First-principles data

At the r²SCAN + SOC level, free carriers (electrons) in BiO$_{3}$Sc [C2/c, monoclinic] shows a Seebeck coefficient (1e+18 cm⁻³ doping, 600 K) of -532 μV K⁻¹, a Seebeck coefficient (1e+19 cm⁻³ doping, 600 K) of -336 μV K⁻¹, a Seebeck coefficient (1e+20 cm⁻³ doping, 600 K) of -157 μV K⁻¹ and a Seebeck coefficient (1e+21 cm⁻³ doping, 600 K) of -62 μV K⁻¹.

At the HSE06 + SOC level, hole-type charge carriers in CoTaTe$_{2}$ [P3m1, trigonal] shows a Seebeck coefficient (1e+18 cm⁻³ doping, 600 K) of 555 μV K⁻¹, a Seebeck coefficient (1e+19 cm⁻³ doping, 600 K) of 414 μV K⁻¹, a Seebeck coefficient (1e+20 cm⁻³ doping, 600 K) of 224 μV K⁻¹ and a Seebeck coefficient (1e+21 cm⁻³ doping, 600 K) of 62 μV K⁻¹.

According to HSE, free carriers (electrons) in NdSe$_{2}$Tl [R$\bar{3}$m, rhombohedral] has a Seebeck coefficient (1e+18 cm⁻³ doping, 600 K) of -689 μV K⁻¹, a Seebeck coefficient (1e+19 cm⁻³ doping, 600 K) of -491 μV K⁻¹, a Seebeck coefficient (1e+20 cm⁻³ doping, 600 K) of -295 μV K⁻¹ and a Seebeck coefficient (1e+21 cm⁻³ doping, 600 K) of -116 μV K⁻¹.

At the r²SCAN + SOC level, holes in Th3N4 [R-3m] shows a Seebeck coefficient (1e+18 cm⁻³ doping, 600 K) of 689 μV K⁻¹, a Seebeck coefficient (1e+19 cm⁻³ doping, 600 K) of 491 μV K⁻¹, a Seebeck coefficient (1e+20 cm⁻³ doping, 600 K) of 293 μV K⁻¹ and a Seebeck coefficient (1e+21 cm⁻³ doping, 600 K) of 101 μV K⁻¹.

According to HSE06 + SOC, free carriers (electrons) in AlF$_{3}$ [Cmcm, orthorhombic] has a Seebeck coefficient (1e+18 cm⁻³ doping, 600 K) of -513 μV K⁻¹, a Seebeck coefficient (1e+19 cm⁻³ doping, 600 K) of -317 μV K⁻¹ and a Seebeck coefficient (1e+20 cm⁻³ doping, 600 K) of -138 μV K⁻¹.

According to r²SCAN + SOC, hole-type charge carriers in MgMo$_{2}$O$_{7}$ [P2$_{1}$, monoclinic] (remark: The holes are so heavy that they may hop rather than move in bands, which the calculation assumes) has a Seebeck coefficient (1e+18 cm⁻³ doping, 600 K) of 855 μV K⁻¹, a Seebeck coefficient (1e+19 cm⁻³ doping, 600 K) of 656 μV K⁻¹, a Seebeck coefficient (1e+20 cm⁻³ doping, 600 K) of 458 μV K⁻¹ and a Seebeck coefficient (1e+21 cm⁻³ doping, 600 K) of 257 μV K⁻¹.

At the r²SCAN + SOC level, free carriers (electrons) in Al$_{3}$CaLaO$_{7}$ [P2$_{1}$, monoclinic] shows a Seebeck coefficient (1e+18 cm⁻³ doping, 600 K) of -505 μV K⁻¹, a Seebeck coefficient (1e+19 cm⁻³ doping, 600 K) of -309 μV K⁻¹, a Seebeck coefficient (1e+20 cm⁻³ doping, 600 K) of -131 μV K⁻¹ and a Seebeck coefficient (1e+21 cm⁻³ doping, 600 K) of -12 μV K⁻¹.

According to r²SCAN + SOC, hole-type charge carriers in O$_{6}$Pb$_{2}$SbTm [R$\bar{3}$, rhombohedral] has a Seebeck coefficient (1e+18 cm⁻³ doping, 600 K) of 731 μV K⁻¹, a Seebeck coefficient (1e+19 cm⁻³ doping, 600 K) of 533 μV K⁻¹, a Seebeck coefficient (1e+20 cm⁻³ doping, 600 K) of 337 μV K⁻¹ and a Seebeck coefficient (1e+21 cm⁻³ doping, 600 K) of 155 μV K⁻¹.

According to r²SCAN + SOC, holes in MgTiNi2Sb2 [I-42d] (remark: The undoped crystal's own electrons and holes change the coefficient by 10 μV/K or more up to 10¹⁹ per cm³ at 600 K and up to 10²⁰ at 900 K, and the second set's often at heavier doping and lower temperature too. Those values hang on the gap, and on giving electrons and holes the same relaxation time. HSE06 gives these bands a gap of 0.54 eV) has a Seebeck coefficient (1e+18 cm⁻³ doping, 600 K) of 175 μV K⁻¹, a Seebeck coefficient (1e+19 cm⁻³ doping, 600 K) of 418 μV K⁻¹, a Seebeck coefficient (1e+20 cm⁻³ doping, 600 K) of 274 μV K⁻¹ and a Seebeck coefficient (1e+21 cm⁻³ doping, 600 K) of 126 μV K⁻¹.

At the HSE06 + SOC level, hole-type charge carriers in spinel Ga$_{2}$MgO$_{4}$ shows a Seebeck coefficient (1e+18 cm⁻³ doping, 600 K) of 893 μV K⁻¹, a Seebeck coefficient (1e+19 cm⁻³ doping, 600 K) of 695 μV K⁻¹, a Seebeck coefficient (1e+20 cm⁻³ doping, 600 K) of 496 μV K⁻¹ and a Seebeck coefficient (1e+21 cm⁻³ doping, 600 K) of 300 μV K⁻¹.

According to r²SCAN + SOC, hole-type charge carriers in CaLi$_{2}$O$_{7}$Ta$_{2}$ [Cmcm, orthorhombic] (remark: The holes are so heavy that they may hop rather than move in bands, which the calculation assumes) has a Seebeck coefficient (1e+18 cm⁻³ doping, 600 K) of 847 μV K⁻¹, a Seebeck coefficient (1e+19 cm⁻³ doping, 600 K) of 649 μV K⁻¹, a Seebeck coefficient (1e+20 cm⁻³ doping, 600 K) of 451 μV K⁻¹ and a Seebeck coefficient (1e+21 cm⁻³ doping, 600 K) of 256 μV K⁻¹.

According to HSE06 + SOC, free carriers (electrons) in As$_{5}$Co$_{5}$Ta$_{4}$ [I$\bar{4}$, tetragonal] has a Seebeck coefficient (1e+18 cm⁻³ doping, 600 K) of -755 μV K⁻¹, a Seebeck coefficient (1e+19 cm⁻³ doping, 600 K) of -556 μV K⁻¹, a Seebeck coefficient (1e+20 cm⁻³ doping, 600 K) of -358 μV K⁻¹ and a Seebeck coefficient (1e+21 cm⁻³ doping, 600 K) of -168 μV K⁻¹.

According to HSE06 + SOC, hole-type charge carriers in La$_{2}$Mo$_{2}$O$_{9}$ [P1, triclinic] (remark: The holes are so heavy that they may hop rather than move in bands, which the calculation assumes) has a Seebeck coefficient (1e+18 cm⁻³ doping, 600 K) of 794 μV K⁻¹, a Seebeck coefficient (1e+19 cm⁻³ doping, 600 K) of 596 μV K⁻¹, a Seebeck coefficient (1e+20 cm⁻³ doping, 600 K) of 397 μV K⁻¹ and a Seebeck coefficient (1e+21 cm⁻³ doping, 600 K) of 198 μV K⁻¹.

At the r²SCAN + SOC level, hole-type charge carriers in ordered Ba$_{0.5}$Ca$_{0.5}$As [P$\bar{6}$2m, hexagonal] (remark: The undoped crystal's own electrons and holes change the coefficient by 10 μV/K or more up to 10¹⁹ per cm³ at 300 K, up to 10²⁰ at 600 K and up to 10²⁰ at 900 K, and the second set's often at heavier doping and lower temperature too. Those values, of which some even have their sign reversed, hang on the gap, and on giving electrons and holes the same relaxation time. r2SCAN usually makes a gap too narrow. HSE06 gives these bands a gap of 0.46 eV) shows a Seebeck coefficient (1e+18 cm⁻³ doping, 600 K) of -181 μV K⁻¹, a Seebeck coefficient (1e+19 cm⁻³ doping, 600 K) of -97 μV K⁻¹, a Seebeck coefficient (1e+20 cm⁻³ doping, 600 K) of 160 μV K⁻¹ and a Seebeck coefficient (1e+21 cm⁻³ doping, 600 K) of 77 μV K⁻¹.

At the HSE06 + SOC level, hole-type charge carriers in tetragonal OSZr shows a Seebeck coefficient (1e+18 cm⁻³ doping, 600 K) of 568 μV K⁻¹, a Seebeck coefficient (1e+19 cm⁻³ doping, 600 K) of 373 μV K⁻¹, a Seebeck coefficient (1e+20 cm⁻³ doping, 600 K) of 198 μV K⁻¹ and a Seebeck coefficient (1e+21 cm⁻³ doping, 600 K) of 68 μV K⁻¹.

At the HSE06 + SOC level, hole-type charge carriers in ordered ZnTe$_{0.25}$Se$_{0.75}$ [P$\bar{4}$3m, cubic] shows a Seebeck coefficient (1e+18 cm⁻³ doping, 600 K) of 579 μV K⁻¹, a Seebeck coefficient (1e+19 cm⁻³ doping, 600 K) of 382 μV K⁻¹, a Seebeck coefficient (1e+20 cm⁻³ doping, 600 K) of 196 μV K⁻¹ and a Seebeck coefficient (1e+21 cm⁻³ doping, 600 K) of 74 μV K⁻¹.

At the r²SCAN + SOC level, electrons in Sr5Ga6O14 [P21/c] shows a Seebeck coefficient (1e+18 cm⁻³ doping, 600 K) of -456 μV K⁻¹, a Seebeck coefficient (1e+19 cm⁻³ doping, 600 K) of -262 μV K⁻¹ and a Seebeck coefficient (1e+20 cm⁻³ doping, 600 K) of -100 μV K⁻¹.

At the r²SCAN + SOC level, holes in ScGeSe3 [Cmc21] (remark: The undoped crystal's own electrons and holes change the coefficient by 10 μV/K or more up to 10²¹ per cm³ at 300 K, up to 10²¹ at 600 K and up to 10²¹ at 900 K, and the second set's often at heavier doping and lower temperature too. Those values, of which some even have their sign reversed, hang on the overlap, and on giving electrons and holes the same relaxation time. r2SCAN can close a real gap. HSE06 gives these bands no gap) shows a Seebeck coefficient (1e+18 cm⁻³ doping, 600 K) of 0 μV K⁻¹, a Seebeck coefficient (1e+19 cm⁻³ doping, 600 K) of 0 μV K⁻¹, a Seebeck coefficient (1e+20 cm⁻³ doping, 600 K) of 0 μV K⁻¹ and a Seebeck coefficient (1e+21 cm⁻³ doping, 600 K) of -2 μV K⁻¹.

According to HSE06 + SOC, hole-type charge carriers in C$_{2}$CaN$_{2}$O$_{2}$ [R3c, rhombohedral] has a Seebeck coefficient (1e+18 cm⁻³ doping, 600 K) of 790 μV K⁻¹, a Seebeck coefficient (1e+19 cm⁻³ doping, 600 K) of 591 μV K⁻¹, a Seebeck coefficient (1e+20 cm⁻³ doping, 600 K) of 392 μV K⁻¹ and a Seebeck coefficient (1e+21 cm⁻³ doping, 600 K) of 187 μV K⁻¹.

According to r²SCAN + SOC, hole-type charge carriers in LaMoO$_{6}$Sc [P312, trigonal] has a Seebeck coefficient (1e+18 cm⁻³ doping, 600 K) of 788 μV K⁻¹, a Seebeck coefficient (1e+19 cm⁻³ doping, 600 K) of 590 μV K⁻¹, a Seebeck coefficient (1e+20 cm⁻³ doping, 600 K) of 392 μV K⁻¹ and a Seebeck coefficient (1e+21 cm⁻³ doping, 600 K) of 198 μV K⁻¹.

At the r²SCAN + SOC level, hole-type charge carriers in Cl$_{6}$Pb$_{2}$Pd [P2$_{1}$/c, monoclinic] shows a Seebeck coefficient (1e+18 cm⁻³ doping, 600 K) of 749 μV K⁻¹, a Seebeck coefficient (1e+19 cm⁻³ doping, 600 K) of 551 μV K⁻¹, a Seebeck coefficient (1e+20 cm⁻³ doping, 600 K) of 352 μV K⁻¹ and a Seebeck coefficient (1e+21 cm⁻³ doping, 600 K) of 150 μV K⁻¹.

According to r²SCAN + SOC, electrons in WO2(TeO3) [Cc] has a Seebeck coefficient (1e+18 cm⁻³ doping, 600 K) of -780 μV K⁻¹, a Seebeck coefficient (1e+19 cm⁻³ doping, 600 K) of -582 μV K⁻¹, a Seebeck coefficient (1e+20 cm⁻³ doping, 600 K) of -384 μV K⁻¹ and a Seebeck coefficient (1e+21 cm⁻³ doping, 600 K) of -189 μV K⁻¹.

According to r²SCAN + SOC, holes in paraelectric SbSI [Pnma] has a Seebeck coefficient (1e+18 cm⁻³ doping, 600 K) of 723 μV K⁻¹, a Seebeck coefficient (1e+19 cm⁻³ doping, 600 K) of 525 μV K⁻¹, a Seebeck coefficient (1e+20 cm⁻³ doping, 600 K) of 329 μV K⁻¹ and a Seebeck coefficient (1e+21 cm⁻³ doping, 600 K) of 150 μV K⁻¹.

At the HSE06 + SOC level, holes in KPO2F2 [Pnma] (remark: The holes are so heavy that they may hop rather than move in bands, which the calculation assumes) shows a Seebeck coefficient (1e+18 cm⁻³ doping, 600 K) of 807 μV K⁻¹, a Seebeck coefficient (1e+19 cm⁻³ doping, 600 K) of 609 μV K⁻¹, a Seebeck coefficient (1e+20 cm⁻³ doping, 600 K) of 410 μV K⁻¹ and a Seebeck coefficient (1e+21 cm⁻³ doping, 600 K) of 209 μV K⁻¹.

At the HSE06 + SOC level, hole-type charge carriers in Au$_{3}$Rb$_{2}$Tl [Pmma, orthorhombic] shows a Seebeck coefficient (1e+18 cm⁻³ doping, 600 K) of -7 μV K⁻¹, a Seebeck coefficient (1e+19 cm⁻³ doping, 600 K) of -7 μV K⁻¹, a Seebeck coefficient (1e+20 cm⁻³ doping, 600 K) of -4 μV K⁻¹ and a Seebeck coefficient (1e+21 cm⁻³ doping, 600 K) of 7 μV K⁻¹.

At the HSE06 + SOC level, free carriers (electrons) in arsenopyrite-type RuSbTe [P2$_{1}$/c, monoclinic] shows a Seebeck coefficient (1e+18 cm⁻³ doping, 600 K) of -763 μV K⁻¹, a Seebeck coefficient (1e+19 cm⁻³ doping, 600 K) of -565 μV K⁻¹, a Seebeck coefficient (1e+20 cm⁻³ doping, 600 K) of -367 μV K⁻¹ and a Seebeck coefficient (1e+21 cm⁻³ doping, 600 K) of -176 μV K⁻¹.

According to r²SCAN + SOC, free carriers (electrons) in teepleite (BClH$_{4}$Na$_{2}$O$_{4}$) has a Seebeck coefficient (1e+18 cm⁻³ doping, 600 K) of -493 μV K⁻¹, a Seebeck coefficient (1e+19 cm⁻³ doping, 600 K) of -298 μV K⁻¹ and a Seebeck coefficient (1e+20 cm⁻³ doping, 600 K) of -124 μV K⁻¹.

At the HSE06 + SOC level, free carriers (electrons) in CdC$_{4}$N$_{2}$H$_{4}$Cl$_{2}$ [C2/m, monoclinic] shows a Seebeck coefficient (1e+18 cm⁻³ doping, 600 K) of -656 μV K⁻¹, a Seebeck coefficient (1e+19 cm⁻³ doping, 600 K) of -458 μV K⁻¹, a Seebeck coefficient (1e+20 cm⁻³ doping, 600 K) of -264 μV K⁻¹ and a Seebeck coefficient (1e+21 cm⁻³ doping, 600 K) of -93 μV K⁻¹.

According to HSE, electrons in Ga7Te10 [R32] has a Seebeck coefficient (1e+18 cm⁻³ doping, 600 K) of -693 μV K⁻¹, a Seebeck coefficient (1e+19 cm⁻³ doping, 600 K) of -495 μV K⁻¹, a Seebeck coefficient (1e+20 cm⁻³ doping, 600 K) of -298 μV K⁻¹ and a Seebeck coefficient (1e+21 cm⁻³ doping, 600 K) of -107 μV K⁻¹.

According to r²SCAN + SOC, free carriers (electrons) in β-cryolite (AlF$_{6}$Na$_{3}$) [Immm, orthorhombic] has a Seebeck coefficient (1e+18 cm⁻³ doping, 600 K) of -516 μV K⁻¹, a Seebeck coefficient (1e+19 cm⁻³ doping, 600 K) of -319 μV K⁻¹ and a Seebeck coefficient (1e+20 cm⁻³ doping, 600 K) of -140 μV K⁻¹.

At the r²SCAN + SOC level, free carriers (electrons) in AsSbSnZn [Cc, monoclinic] (remark: The undoped crystal's own electrons and holes change the coefficient by 10 μV/K or more up to 10¹⁸ per cm³ at 600 K and up to 10¹⁹ at 900 K, and the second set's often at heavier doping and lower temperature too. Those values hang on the gap, and on giving electrons and holes the same relaxation time. r2SCAN usually makes a gap too narrow. HSE06 gives these bands a gap of 0.45 eV) shows a Seebeck coefficient (1e+18 cm⁻³ doping, 600 K) of -152 μV K⁻¹, a Seebeck coefficient (1e+19 cm⁻³ doping, 600 K) of -168 μV K⁻¹ and a Seebeck coefficient (1e+20 cm⁻³ doping, 600 K) of -127 μV K⁻¹.

According to r²SCAN + SOC, holes in Ca2MgMoN4 [Pmn21] has a Seebeck coefficient (1e+18 cm⁻³ doping, 600 K) of 724 μV K⁻¹, a Seebeck coefficient (1e+19 cm⁻³ doping, 600 K) of 526 μV K⁻¹, a Seebeck coefficient (1e+20 cm⁻³ doping, 600 K) of 329 μV K⁻¹ and a Seebeck coefficient (1e+21 cm⁻³ doping, 600 K) of 150 μV K⁻¹.